Simulation summary

crystal	space group	case	functional	remark	result
an N vacancy near the interface of Si3N4 on Si(001)	-	2.3 Å into the amorphous Si3N4 from interface 2, at a site bonded to 3 Si	HSE06 hybrid DFT	one site in one model; includes a wider rearrangement of the stack; the carrier is trapped on other atoms nearby; its rebonding leaves an atom further out short of a bond; this method missed its lab check	ε(0/-1) − E_VBM, a-Si3N4 2.35 eV; trap depth below the conduction band of amorphous Si3N4, 0/-1 transition 2.10 eV
iridium	Fm-3m	Ir-site Sn impurity at the 60° dislocation (b = 1/2⟨110⟩), slip vector 1/2⟨110⟩ on (111), line sense along ⟨110⟩, one defect per 8.1 Å of dislocation length	GGA-PBEsol	-	separation between the most favourable binding site and the centre of the dislocation core 3.6 angstrom
Mg monomer on Pd(111)	-	-	r²SCAN+rVV10	this method missed its lab check on barriers; the slab's magnetism may be an artefact	surface migration energy by the hopping mechanism, easiest direction 0.091 eV
non-crystalline In2O3	-	O atom (bonded to 4 In; 3.40 Å from the defect) at an O vacancy (charge +2; the missing O was bonded to 4 In; nearest metals In at 2.5 Å, In at 2.5 Å, In at 2.5 Å, In at 2.7 Å and In at 3.5 Å)	r2SCAN meta-GGA	not checked against measurements; a learned potential made the glass; without the cell's charged background, about 0.2 eV higher per unit of positive charge; with the core hole its sign may differ	initial-state O 1s binding energy relative to the average for oxygen in the defect-free film 0.24 eV; initial-state ΔBE(O 1s) vs. the same atom without the defect 0.10 eV
Al2O3 on Si(001)	-	Al atom (bonded to 3 O at 1.73 to 1.88 Å and 1 Al at 2.81 Å; 1.5 Å from the defect's centre; 3.4 Å into the amorphous Al2O3 from the interface) at an O vacancy (charge 0; 4.3 Å into the amorphous Al2O3 from the interface) in a stack	r²SCAN ΔSCF on HSE06 geometries	atoms' shifts narrowly missed their lab check; one small model of the interface; the frozen core made Al's shifts 12% off in test molecules	Al 2p CLS vs. the same atom with the defect absent -0.72 eV
R3m γ-InSe with 3.12% Br_Se (Br concentration 5.3×10²⁰ cm⁻³)	-	layered bulk crystal, neutral dopants repeated periodically, site touching 3 In in the upper half of its layer along z, lattice constants of the undoped crystal (r2SCAN+rVV10), site symmetry 3m, SOC excluded	TASK on r²SCAN+rVV10 geometries	the same calculation in HSE06 missed its lab check; another form is close in energy, and other methods may prefer it; the sampled k-points may miss some valleys	optical effective mass of the conduction electrons 0.416 m_0; bare plasma energy 1.33 eV
gallium zinc oxide (amorphous, 2 Ga per 1 Zn)	-	Ga atom (neighbours O at 1.81, 1.82, 1.82 and 1.85 Å; nearest metal Zn at 3.14 Å), pristine structure from quench run 5	r2SCAN meta-GGA	not checked against measurements; a learned potential made the glass	initial-state Ga 1s binding energy relative to the average for gallium in the defect-free film -0.30 eV
the reaction HI* → H* + I* on Ru(0001) precovered with 1.3 dmbd per nm²	-	1.59 nm² cell, dmbd: 2,3-dimethylbutadiene	optB88-vdW//rev-vdW-DF2	the same calculation in rev-vdW-DF2 missed its lab check on clean surfaces' barriers; any barrier to entering the layer is left out	transition-state energy referenced to the vapour-phase reactant -0.51 eV
the aqueous conversion of [Ba(C2H6O7P2)(H2O)7] (tricapped trigonal prismatic, singlet, ligand bound by 2 phosphoryl O, protonated at alcohol O and phosphoryl O ×2) to [Ba(C2H6O7P2)(H2O)6] (capped square antiprismatic, singlet, ligand bound by 1 alcohol OH and 2 phosphoryl O, protonated at coordinated alcohol O and phosphoryl O ×2)	-	balanced by liquid water; ligand, in any protonation state: 1-hydroxyethane-1,1-diphosphonate	ωB97M-V/SMD//B3LYP-D4 with no outer waters	not checked against measurements	standard Gibbs energy difference (products − reactants) at 25 °C -5.2 kJ/mol
indium zinc oxide (amorphous, 1 In per 5 Zn)	-	O atom (neighbours Zn at 1.98 Å (which has 4 O), Zn at 2.05 Å (4 O), Zn at 2.05 Å (4 O), In at 2.22 Å (5 O); 2.46 Å from the defect) at an O vacancy (charge +2; the missing O was bonded to 1 In and 3 Zn; nearest metals Zn at 2.2 Å, In at 2.3 Å, Zn at 2.3 Å, Zn at 2.5 Å and Zn at 3.3 Å)	LAK ΔSCF on r²SCAN geometries	not checked against measurements; a learned potential made the glass; without the cell's charged background, about 0.2 eV higher per unit of positive charge	O 1s binding energy relative to the average for oxygen in the defect-free film 0.38 eV
the aqueous equilibrium [La(C4H5O6)(H2O)7]²⁺ ⇌ [La(C4H4O6)(H2O)7]⁺ + H⁺	-	ligand, in any protonation state: L-tartrate	ωB97M-V/C-PCM//B3LYP-D4 with no outer waters and a literature proton hydration energy	the same calculation in ωB97M-V/SMD missed its lab check	negative base-10 logarithm of the acid dissociation constant at 25 °C -11.0
bare Pt(111) surface	-	ordered monolayer of the amine C18H39N (R-NH2 → RNH2*, R = octadecyl), 3.75 molecules/nm², 1 per cell	rev-vdW-DF2	this kind of calculation missed its lab check; such tilts were far too large	chain tilt with respect to the substrate normal 48 deg
VN	P-6m2	Cl migration by the interstitial mechanism, at rest Cl takes a site of N and pushes that atom out, in the fastest direction, along [001]	r²SCAN+rVV10 + harmonic transition-state theory on rescaled r²SCAN geometries and vibrations	not checked against measurements; the lowest interstitial has a host atom off its site, which may take a high barrier to reach; in the undisturbed crystal it would dissolve less, bind to vacancies much more strongly and perhaps move faster; the small cell strains the interstitial, raising its energy; the small cell strains the saddle, raising its energy; one saddle of the network is mostly a move of host atoms, with an assumed prefactor; a lower path may have been missed; most of the impurity would be trapped at vacancies, so a measured diffusivity would be lower	log10 of the diffusion coefficient in m²/s at 100 °C -76.6; log10 of the diffusion coefficient in m²/s at 400 °C -45.4; log10 of the diffusion coefficient in m²/s at 800 °C -30.9; apparent activation energy of the diffusion coefficient at 400 °C 5.20 eV; base-10 logarithm of the Arrhenius prefactor for diffusion in m²/s at 400 °C -6.5
Ni2Al3	P-3m1	interstitial Br, most stable site, Br takes a site of Ni and pushes that atom out, Br next to 7 Al, host Ni displaced off the lattice sites	r2SCAN meta-GGA	-	smallest ħω of the three localized Br modes in a rigid host lattice 14 meV; second-lowest of the three local vibrational mode energies of Br (host atoms fixed) 15 meV; highest of the three localised-mode energies of bromine (frozen host) 28 meV
the gas-phase abstraction Ru(C6H6)(chd) + Br → Ru(cyclo[CH2CHCHCHCHCH])(C6H6) + HBr	-	chd: 1,3-cyclohexadiene	ωB97M-V//ωB97X-D3(BJ)	-	Eckart tunnelling factor κ at 100 °C for the highest TS 1; Eckart tunnelling factor κ at 200 °C for the highest TS 1; Eckart tunnelling factor κ at 300 °C for the highest TS 1; Eckart tunnelling factor κ at 400 °C for the highest TS 1
[LaF2(OH)(H2O)5] (solvent: water)	-	distorted square antiprismatic, singlet	B3LYP-D4/C-PCM with no outer waters	-	shortest lanthanum–fluorine bond length 2.307 angstrom; maximum La–F bond length 2.312 angstrom; length of the La–O(H) bond 2.553 angstrom; shortest La–O(aqua) bond length 2.683 angstrom; maximum La–O(water) bond length 2.947 angstrom
C2H4 adsorbed on bare Ti(0001)	-	coverage 0.84 per nm², intact	r²SCAN+rVV10	the slab's magnetism is unchecked; the slab's magnetism is probably much exaggerated; at best metastable, as a reacted form is lower in r2SCAN+rVV10	deformation energy of the surface 0.15 eV; adsorbate preparation energy 2.77 eV; interaction energy of the deformed adsorbate and surface -5.25 eV; non-local van der Waals contribution to the adsorption energy -0.26 eV; adsorption ΔZPE -0.03 eV; highest harmonic wavenumber of the adsorbate 3004 1/cm
amorphous In-Ga-Zn oxide (In:Ga:Zn = 2:3:1)	-	O atom (bonded to 1 In and 2 Ga; 3.36 Å from the defect) at an O vacancy (charge +2; the missing O was bonded to 2 In, 1 Ga and 1 Zn; nearest metals In at 2.3 Å, In at 2.6 Å, Zn at 2.7 Å, Ga at 2.7 Å and In at 3.4 Å)	r2SCAN meta-GGA	such values missed their lab check; a learned potential made the glass	¹⁷O quadrupolar coupling constant C_Q 5.86 MHz; electric field gradient asymmetry parameter 0.10
monoclinic HfO2	P21/c	Ti on Hf's site next to interstitial Li, net spin 1 μB at charge 0 and 2 μB at charge -1	HISS	such values missed their lab check	Franck–Condon energy EFC in final charge state 0, from the ground-state geometry of initial charge state -1 1.05 eV; HR factor, q = 0, starting at the q = -1 geometry 18; ħΩ (charge 0, 0/-1 configuration coordinate) 52 meV; Franck–Condon energy EFC in final charge state -1, from the ground-state geometry of initial charge state 0 1.03 eV; HR factor, q = -1, starting at the q = 0 geometry 19; ħΩ (charge -1, 0/-1 configuration coordinate) 49 meV
low-cristobalite SiO2(101) (single-silanol coverage: 4.9 nm⁻²)	-	band of the C-C stretch of CH bonded to two C and Hf (the lower in wavenumber of 2 such; 2 modes per cell) at the reacting site after the step O-Hf(C5H5)2Cl* + H2O → O-Hf(C5H5)2(OH)* + HCl (earlier: HfCp2Cl2 binds at O-H and loses Cl as HCl), slab model with a cell area of 1.6 nm²	r²SCAN+rVV10	such values missed their lab check in r2SCAN+rVV10; the product may have lower forms	ω_harm (intensity-weighted mean) 1153 1/cm; vibrational wavenumber in the harmonic approximation with hydrogen exchanged for deuterium 1094 1/cm
reaction Co(EtCp)2(g) + 14 H2O2(g) → Co(s) + 14 CO2(g) + 23 H2(g)	-	-	RPBE//rev-vdW-DF2	this method missed its lab check, putting depositions too far uphill	reaction energy without zero-point or thermal corrections -37.18 eV; ΔG at 200 °C with each gas at 1 bar -53.76 eV; ΔG at 300 °C with each gas at 1 bar -56.31 eV; ΔG at 400 °C with each gas at 1 bar -58.89 eV
gas-phase ligand exchange Ir(EtCp)(cod) + AlH3 → IrH(cod) + AlH2(EtCp)	-	cod: 1,5-cyclooctadiene	PBE0-D3(BJ) on a saddle from the learned potential OrbMol-v2	not checked against measurements; DFT didn't confirm this saddle	electronic energy of the transition state for step 2 of 2 on the singlet pathway relative to the separated reactants -81.2 kJ/mol
orthorhombic HfO2(100) film on an amorphous SiO2 substrate	-	O atom (bonded to 1 H at 0.96 Å, 1 Si at 1.67 Å and 1 Hf at 2.30 Å; bonded to the added H; 0.9 Å into the amorphous SiO2 from the interface) at interstitial H (charge +1; 1.4 Å into the amorphous SiO2 from the interface) in a stack	HSE06 hybrid DFT	one small model of the interface	ground-state IAO charge of O -0.78 e
a single O adatom on monolayer 1T-PtS2	-	-	r²SCAN+rVV10	not checked against measurements	atomic adsorption energy with respect to the isolated atom (negative means binding) -3.775 eV
bare W(110) surface	-	ordered monolayer of the alcohol C10H5F17O (R-OH → RO* + ½ H2, R = 1H,1H,2H,2H-perfluorodecyl), 2.36 molecules/nm², 1 per cell	optB88-vdW on rev-vdW-DF2 geometries	this kind of calculation missed its lab check; such changes were mostly too negative; noisy by about 0.05 eV	work function shift ΔΦ on coating -0.86 eV
aluminum nitride	-	aluminum-site calcium complexed with nitrogen-site carbon (Ca_Al–C_N), charge +1, spin 1/2, about Cs symmetry, nucleus: Al with 4 N at 1.86 to 1.94 Å, 1.94 Å from the atom with the most spin	PBEsol on HSE06 geometries	this charge is never the stable one; the isotropic part lacks core polarization	isotropic ²⁷Al HFCC -15.6 MHz; ²⁷Al dipolar hyperfine coupling b (A∥ = a_iso + 2b) 0.60 MHz
amorphous Ga-Zn oxide (Ga:Zn = 5:1)	-	O atom (bonded to 3 Ga at 1.86 to 1.93 Å), defect-free, quenched sample 6	r2SCAN meta-GGA	such values missed their lab check; a learned potential made the glass	¹⁷O quadrupolar coupling constant C_Q 6.28 MHz; electric field gradient asymmetry parameter 0.33
gallium arsenide	-	vacant arsenic site complexed with a gallium-on-arsenic antisite defect (Va_As–Ga_As), spin state with total moment 1 μB for defect charge -2 and 0 μB for defect charge -3, metastable form of the defect at charge -2	HSE06 hybrid DFT	one charge is never the lowest (negative U); the same atoms are lower as another defect; such energies were too low in their lab check	vertical PL energy, conduction band electron captured by the defect at q = -2 0.16 eV; vertical excitation energy from the defect level to the CBM, initial charge state -3 0.54 eV; Eem^vert (h⁺ capture, initial q = -3) 0.81 eV; E_opt (vertical), hole photoionization to the valence band from charge -2 1.19 eV
ordered GeSe0.75S0.25	P-1	germanium-site tantalum (Ta_Ge), ordered alloy, Wyckoff site 2i with 1 S and 2 Se neighbors at an average distance of 2.53 Å, chemical potentials of the pure elements	r²SCAN+rVV10 with HSE06 band edges	not checked against measurements	formation energy with the Fermi level at midgap 0.74 eV; stable charge state q at midgap EF 0.00 e
second intermediate in the aqueous cleavage of the Si-Sb bond of Si(OH)3-SbH2 (a cluster model of antimony-doped silicon) by F⁻	-	3 further explicit waters, etchant at 1 mol/L, associative path; at this point: with the bond broken and a new group on the center	B3LYP-D4/C-PCM	-	length of the Si–Sb bond to the leaving group 4.358 angstrom; new Si–F bond length 1.620 angstrom; angle θ between the newly formed bond and the bond to the leaving group (LG) 168 deg
amorphous InGaZnO4 (cooled at 270 K/ps)	-	In atom (neighbours O at 2.06, 2.07, 2.09 and 2.09 Å; nearest metal In at 3.40 Å; 3.56 Å from the defect) at an O vacancy holding one H (charge 0; as H on metal; the missing O was bonded to 2 In, 1 Ga and 1 Zn; nearest metals In at 2.1 Å, Zn at 2.2 Å, In at 2.3 Å, Ga at 3.2 Å and Ga at 3.4 Å)	r2SCAN meta-GGA	a learned potential made the glass; it may ionize in a larger cell; this form is never the stable one in HSE06	l = 0 component of the spin population in the atom's PAW augmentation sphere 0.003 electrons; spin-up minus spin-down p occupancy of the atom's PAW sphere 0.000 electrons; nd↑ − nd↓ in the atom's PAW sphere 0.000 electrons
amorphous In-Ga-Zn oxide (In:Ga:Zn = 2:1:3)	-	Zn atom (bonded to 5 O; to 4 O without the defect; 3.97 Å from the defect) at an O vacancy holding two H (charge 0; as two H on metals; the missing O was bonded to 4 In; nearest metals In at 2.2 Å, In at 2.3 Å, In at 2.4 Å, In at 2.8 Å and Zn at 3.0 Å)	r2SCAN meta-GGA	such values missed their lab check; a learned potential made the glass	⁶⁷Zn quadrupole coupling constant (C_Q) -32.3 MHz; electric field gradient asymmetry parameter 0.64